We ran r²SCAN on α-germanium(II) sulfide and found that its density is 3.96 g/cm³ and its E_coh is 3.59 eV atom⁻¹. When it is measured, the density is 4.24 g/cm³ (orthorhombic) and the cohesive energy is 715 kJ/mol, or 3.71 eV per atom (heats of formation). When MgSc4N4 (I4/m) is calculated with r²SCAN, the net magnetization is 0.0 μ_B/atom. We ran r²SCAN on copper dissolved at low concentration in VTiC2 (R-3m, rhombohedral) and found that its solution energy of Cu relative to its pure element is 2.71 eV, its dissolution energy of copper at saturation is 2.71 eV, its lattice volume change per dissolved copper atom is 9.4 Å^3 and its solution enthalpy difference (at saturation minus from the element) is 0.00 eV. When Sc4Be6NaSi12O36 (P6/m, hexagonal) is calculated with r²SCAN, the bulk elastic modulus is 165 GPa.